Crystal; Case; Theory; Shortest F-Ir distance [Å]; Bader charge of the F solute [e]; Expansion normal to the boundary, relative to the clean one [Å]
F at the Σ7 (321)[-111] symmetric tilt grain boundary in fcc Ir; substituting for Ir, 1.21 solute atoms per nm²; r²SCAN; 2.15; -0.67; -0.01